Simulation summary

Crystal  Symmetry  Functional  Result
InAl<sub>3</sub>As<sub>4</sub>  R3m, no. 160  PBEsol  elastic stiffness constant C<sub>13</sub> 36.61 GPa; elastic stiffness constant C<sub>33</sub> 131.1 GPa; elastic stiffness constant C<sub>44</sub> 31.00 GPa; Poisson's ratio (Voigt–Reuss–Hill average) 0.277; theoretical Vickers hardness (H<sub>v</sub>, empirical model) 5.349 GPa; polycrystalline P-wave velocity 5.192 km s⁻¹
antifluorite Li<sub>2</sub>Se  -  HSE06  computed lowest direct band-gap energy E<sub>dir</sub> 4.506 eV